compound, space group, case, functional, remark, result, experimental value
B4HfY, P-3m1, -, TM, -, average DOS within approximately ±0.4 eV of the Fermi level 0.225 states/eV per atom, -
Al2CoNi2, -, "(10-11) film, ≈9-Å-thick layer with the outermost Al substituted by In, indices in the ordered crystal's lattice basis", r2SCAN meta-GGA, -, calculated energy band gap 0.00 eV, -
(11-20) C2SbSnZr4 surface, P-6m2, film thickness 6.7 Å, DFT-LDA, -, calculated energy band gap 0.00 eV, -
CsFeLiS2, Cmme, "Br replacing S, 1 out of 12", HSE06 hybrid DFT, "doubtful: the cells may be in different spin or electronic states, so their differences needn't come from the stated change", ΔE_sub -0.11 eV, -
CoIr2NiSc4, C2/m, -, r2SCAN meta-GGA, -, average DOS within approximately ±0.4 eV of the Fermi level 0.511 states/eV per atom, -
(100) Mo8NbW2 surface, C2/m, film thickness 5.6 Å, r2SCAN meta-GGA, -, average DOS within approximately ±0.2 eV of the Fermi level 1.011 states/eV per atom, -
BaIr4Si4, I4/m, -, r2SCAN meta-GGA, -, calculated energy band gap 0.00 eV, -
CaCdCl2H2O2, P3m1, "neutral vacancy on the H sublattice (site 2 of 2), supercell of 32 atoms", DFT (PBEsol), doubtful, calculated maximum bandgap in the neighbourhood of the Fermi energy 2.652 eV, -
Al2In5Sb7, Imm2, "neutral vacancy on the Sb sublattice (site 2 of 4), supercell size: 28 atoms, reference: pure elements", DFT (PBEsol), -, formation energy E_f 2.72 eV, -
Ge2PbSi5, Fmm2, -, B3LYP, -, onset of the high-absorption region (α ≥ 10/μm) 2.799 eV; optical reflectance for 589 nm light 35.06 %; n at 589 nm 3.904; extinction coefficient k at 589 nm 0.017; n at 193 nm 1.425; extinction coefficient k at 193 nm 3.299, -
YbPtGe, Pnma, "(010) surface, 8.7 Å film", DFT (PBEsol), -, surface energy γ 1.38 J/m2, -
GeMn2, P63/mmc, "Fe replacing Ge, 1 out of 12", DFT (PBEsol), -, ΔE_sub 1.01 eV, -
Zr6N5, C2/m, "O substituting for N (site 1 of 3), 1 in 15", SevenNet-0 (machine-learned potential), -, ΔE_sub -1.28 eV, -
Ge4Ni4Pt3, P3m1, -, DFT (PBEsol), -, average DOS within approximately ±0.4 eV of the Fermi level 0.492 states/eV per atom, -
PbS2Sn, P21/c, "sheet, 2-layer", evGW0@PBEsol, -, calculated energy band gap 1.91 eV, bulk PbS2Sn (Pnma): optical gap 1.05 eV
I4Li2Mg, Cmmm, "Se replacing I (5-fold site), 1 out of 16", r2SCAN meta-GGA, -, calculated maximum bandgap in the neighbourhood of the Fermi energy 3.128 eV; calculated highest occupied to lowest unoccupied eigenvalue gap 0.660 eV, -